Calculated properties

formula; case; method; remark; site-to-site standard deviation of the formation energy in charge state -1 [eV]
O vacancy holding one H in amorphous In-Zn oxide (In:Zn = 1:3); EF at the conduction band edge, referenced to half the total energies of O₂ and H₂; HSE06 (relaxed in HSE06); "a learned potential made the glass; not checked against measurements; some of its traps are shallow in r2SCAN, and may ionise in a larger cell"; 0.38